* low-density amorphous structure of InGaZnO₄ at 5.53 grams per cubic centimetre, H atom (neighbours In at 1.73 Å (which has 4 O); nearest O at 2.27 and 2.79 Å) at an O vacancy holding one H (charge +1; as H on metal; the missing O was bonded to 3 Ga and 1 Zn; nearest metals Ga at 2.1 Å, Zn at 2.2 Å, Ga at 2.4 Å, Ga at 2.5 Å and Ga at 3.1 Å): HSE06 on r²SCAN geometries (remark: such values missed their lab check, which had only other elements; a learned potential made the glass; the structure isn't a minimum in HSE06) ²H quadrupolar coupling constant (C_Q) 0.053 MHz, EFG asymmetry parameter η 0.05